At the r²SCAN on HSE06 geometries level, a vacancy of Ga next to a vacancy of N in wurtzite GaN in P63mc (charge -1, spin 1/2, about C1 symmetry, nucleus: N with 4 Ga at 1.95 to 1.96 Å, 2.98 Å from the atom with the most spin) shows a quadrupolar coupling constant C_Q for nitrogen-14 of -0.09 MHz and a Voronoi atomic spin population ρ of 0.039 electrons.

At the PBE0-D3(BJ) level, the gas-phase reaction GaH2 → GaH + H shows a R(Ga-H_LG) in the reactant, LG = leaving group of 1.580 angstrom, a Σ(Wiberg-Mayer bond orders) to the leaving ligand of 0.95, a compliance-based force constant of the bond that breaks of 196 N/m, a net Bader charge on the leaving group in the reactant of -0.38 e and an unrelaxed electronic dissociation energy of 184 kJ mol⁻¹.

According to r2SCAN meta-GGA, Zn-doped GaAs (F-43m, 8.1×10²⁰ cm⁻³, 3.7% of Ga sites substituted) (neutral dopants on a regular lattice, r2SCAN cell of the dopant-free crystal, SOC off) (remark: the same calculation in HSE06 missed its lab check) has a doping-induced increase in optical bandgap of 0.437 eV, a hole optical mass of 0.417 m_0 and a plasma energy E_p without background dielectric screening of 1.64 eV.

According to a collision-limit estimate on PBE0-D3(BJ), the gas-phase reaction [Mg(nPr)2]2 → 2 Mg(nPr)2 (remark: not checked against measurements) has a log10 of an upper bound on the high-pressure rate constant in s⁻¹ at 200 °C of 6.4, a log10 of an upper bound on the high-pressure rate constant in s⁻¹ at 300 °C of 8.8 and a log10 of an upper bound on the high-pressure rate constant in s⁻¹ at 400 °C of 10.5.

According to RPBE//rev-vdW-DF2, the surface reaction CH2NH_ads → CHNH_ads + H_ads on single-crystal Ru(0001) has an activation energy from the adsorbed reactant of 0.19 eV and an E_a,app (from the gas-phase reactant) of -0.86 eV.

According to rev-vdW-DF2//r²SCAN+rVV10, the reaction Ru(EtCp)2 → C14H17Ru* + H* (by C-H scission; Ru(EtCp)2 = bis(ethylcyclopentadienyl)ruthenium) at a full inhibitor layer of 1-octanethiol (bound by OctSH → C8H17S* + ½ H2; 6.1 per nm²) on bare copper(111) (A = 1.48 nm² per cell) (remark: not checked against measurements; a structure isn't fully relaxed; a surface atom is drawn up, over an unknown barrier; from a constrained structure, not a true saddle) has an energy of the transition state with respect to the separated reactants of 9.23 eV, an E_TS − E_IS, with the adsorbed state as initial state (IS) of 9.66 eV and a ΔE‡ shift of the TS level by the inhibitor (inhibited − uninhibited, best site on each) of 8.89 eV.

At the r²SCAN+rVV10 level, polar orthorhombic Hf0.5Zr0.5O2 (space group Pca2_1) with 3.12% of the cations replaced by La and 1.56% of the anions replaced by F (no applied stress, one SQS realization with cell contents Zr16Hf15LaO63F) shows a V per cation of 33.92 Å^3 and a mean polar displacement of the anions from their fluorite sites of 0.284 angstrom.

According to HSE06-D3(BJ)//r²SCAN+rVV10, the reaction H* + H* → H2(g) (recombinative desorption) at the two atoms of one dimer (Ge-H and Ge-H) on H-covered Ge(001)-2×1, strained by +1.5% in its plane (2.64 nm² cell) (remark: r2SCAN+rVV10 missed its lab check on barriers) has an activation barrier of 2.15 eV and a barrier for the back reaction of the adsorbed products of 0.83 eV.

According to r2SCAN meta-GGA, GaAs:Si (F-43m, [Si] = 1.4×10²¹ cm⁻³, 6.25% of the Ga sublattice) (neutral dopants on a regular lattice, r2SCAN cell of the dopant-free crystal, SOC off) (remark: the same calculation in HSE06 missed its lab check; the sampled k-points may miss some valleys) has a Fermi energy E_F above the valence-band maximum (VBM) of 1.732 eV, a doping-induced increase in optical bandgap of 0.891 eV, an optical effective mass of the conduction electrons of 0.236 m_0 and a plasma energy E_p without background dielectric screening of 2.83 eV.

According to r²SCAN+rVV10, a Cl atom (in Cl2Si; bonded to Si; one of 2 alike) of reacted SiCl2 (turned into Cl2H2NSi (with NH2 from the slab, on Si)) on β-Si3N4(0001) with 6.0 NH2 and 6.0 NH per nm² (coverage 0.67 per nm²) (remark: other products may be lower) has a r(Cl-Si) of 2.09 angstrom and a height h above the top non-H atom of the adsorbate-free slab of 1.6 angstrom.

According to rev-vdW-DF2, the surface reaction CH3CH(CH3)OH(ads) → CH3CH(CH3)O(ads) + H(ads) on C49-TiSi2(021) with Si termination (lattice parameters a < c < b) (remark: this method missed its lab check) has an activation energy from the adsorbed reactant of 0.38 eV and an E_a,app (from the gas-phase reactant) of -0.28 eV.

At the r²SCAN+rVV10 level, the reaction O-H* + HfCp(NMe2)3 → O-Hf(C5H5)(NMe2)2* + HNMe2 (HfCp(NMe2)3 = (cyclopentadienyl)tris(dimethylamido)hafnium) at a full inhibitor layer of acetylacetone (enol) (bound by Hacac + OH* → C5H7O2* + H2O; 3.3 per nm²) on a-HfO2 with an OH site density of 6.7 sites/nm² (A = 1.19 nm² per cell) (remark: a surface atom is drawn up, over an unknown barrier; an unconfirmed saddle; one patch of a glass that a learned potential made) shows a q_B(reacting O, TS) from Bader charge analysis of -1.30 e, a q_B(reacting H, TS) from Bader charge analysis of 0.59 e, a q_B(reacting Hf, TS) from Bader charge analysis of 2.40 e and a q_B(reacting N, TS) from Bader charge analysis of -1.24 e.

At the RPBE level, a C dangling bond (backed by three Si) near the interface of nitrided SiO2 on 4H-SiC(11-20) (0.7 Å into the 4H-SiC from interface 2, total charge 0, reaction: C• + H2 → C-H + H) (remark: one path at one site in one model; the same calculation in HSE06 missed its lab check) shows a forward reaction barrier of 0.63 eV, a reverse barrier of 0.39 eV and an energy difference between final and initial states, E_f − E_i of 0.24 eV.

At the r²SCAN + dilute-defect thermodynamics level, Vac_Al in Al3Y intermetallic in P63/mmc (remark: not checked against measurements) shows an effective energy of formation of the defect at low temperature, stoichiometric crystal of 1.67 eV.

At the HSE06 hybrid DFT level, C_O in monoclinic gallium sesquioxide (energetically preferred configuration in each charge state) (remark: not checked against measurements) shows a thermodynamic transition level ε(+4/0) relative to the valence band maximum at a hydrostatic volumetric strain of -1.5% of 2.283 eV, a thermodynamic transition level ε(+4/0) relative to the valence band maximum at a hydrostatic volumetric strain of +1.5% of 2.328 eV, a CTL (+4/0) referenced to the valence band edge, -2% in-plane biaxial strain on (001) of 2.365 eV, a CTL (+4/0) referenced to the valence band edge, +2% in-plane biaxial strain on (001) of 2.172 eV, a defect level E(+4/0) − E_v, uniaxially stressed along [100] to -1% strain of 2.318 eV and a defect level E(+4/0) − E_v, uniaxially stressed along [100] to +1% strain of 2.291 eV.

At the ωB97M-V without VV10//ωB97X-D3(BJ) level, gaseous SiHF3 (name: trifluorosilane) shows a net dipole moment of 1.35 D and an isotropic static electronic polarizability of 3.63 Å^3.

At the B2GP-PLYP-D3(BJ)//ωB97X-D3(BJ) level, the gas-phase ion-pair formation e⁻ + MoOCl(OMe) → MoCl(OMe)⁺ + O⁻ + e⁻ (remark: not checked against measurements) shows a thermochemical onset at 0 K of 12.85 eV.

According to RPBE, aluminum cluster containing 5 atoms, supported on tungsten(110) (lowest-lying isomer found, unreacted with the support) (remark: the same calculation in r2SCAN+rVV10 missed its lab check) has a −E_form per atom of the adsorbed cluster, relative to isolated adatoms (positive = stable) of 0.32 eV, a dissociation energy for loss of one atom as an isolated adatom of 0.36 eV, an E/atom above the bulk metal of -0.73 eV, an E_b = (E_slab + n E_atom − E_cluster/slab)/n of 3.89 eV and an energy cost of dividing into two surface-bound clusters with 3 and 2 atoms of 0.53 eV.

At the PBEsol ΔSCF on r²SCAN+rVV10 geometries level, a C atom (in C6H10; bonded to 3 H and C; one of 2 alike) of reacted 3-hexyne (turned into C7H13 (with CH3 from the slab, on Si)) on amorphous SiO2 with a surface Si-CH3 density of 4.1 nm⁻² (adsorption density 0.69 nm⁻²) (remark: not checked against measurements; one small patch, and a learned potential made the glass; other products may be lower) shows a core-level C 1s binding-energy shift (relative to C bonded to 3 H and C in gaseous hexyne) of -1.30 eV.

According to scalar-relativistic CCSD(T), the nitrogen–germanium neutral-atom pair in isolation (lowest-energy electronic solution found, classical scattering integral over the repulsive part of the pair potential, energy as E_CM) (remark: not checked against measurements) has a cross section for momentum transfer at an energy of 100 eV of 2.32 Å², a cross section for momentum transfer at an energy of 300 eV of 1.29 Å², a cross section for momentum transfer at an energy of 1000 eV of 0.608 Å² and a cross section for momentum transfer at an energy of 3000 eV of 0.266 Å².

At the r²SCAN+rVV10 in VASP level, clean RuAl(110) with adsorbed SiH3(NiPr2) (molecularly adsorbed at 1.00 per nm²) (remark: this method missed its lab check; at best metastable, as a reacted form is lower in r2SCAN+rVV10) shows an E_ad (negative values indicate attraction to the surface) of -1.07 eV.

At the rev-vdW-DF2//r²SCAN+rVV10 level, the reaction O-H* + SiH(NMe2)3 → O-SiH(NMe2)2* + HNMe2 (first ligand exchange) on dimerized silicon (100)-(2×1) whose dimers each carry one hydrogen atom and one OH group, the latter always on the same side of the row (in-plane supercell area of 1.18 nm²) (remark: r2SCAN+rVV10 missed its lab check on barriers) shows an E(TS) − E(adsorbed reactants) of 0.32 eV, a barrier height measured from the separated reactants of -0.47 eV, a transition-state energy relative to the adsorbed products of 1.10 eV and a maximum rise in energy from any state to a later one on the full reaction and desorption profile of 0.42 eV.

According to r²SCAN+rVV10, a free-standing ZrO2 slab (parent phase: polar orthorhombic Pca21, orientation: (101), cation layers: 7) (polar axis ∥ c, adsorbate-free) (remark: not checked against measurements; it may have no barrier to the lower form; only metastable) has an effective coordination number CN_eff for cation plane 1, starting from the surface with positive polarization charge of 4.6, an effective coordination number CN_eff for cation plane 2, starting from the surface with positive polarization charge of 6.1, an effective coordination number CN_eff for cation plane 3, starting from the surface with positive polarization charge of 6.3, an effective coordination number CN_eff for cation plane 4, starting from the surface with positive polarization charge of 6.5, an effective coordination number CN_eff for cation plane 5, starting from the surface with positive polarization charge of 6.6 and an effective coordination number CN_eff for cation plane 6, starting from the surface with positive polarization charge of 6.1.

According to CCSD(T)//ωB97X-D3(BJ), gas-phase silyl group transfer between Zn(C2H5)2 and SiH4 producing Zn(C2H5)(SiH3) and C2H6 (remark: not checked against measurements) has a ΔH_r(T = 298 K) of -39.6 kJ mol⁻¹.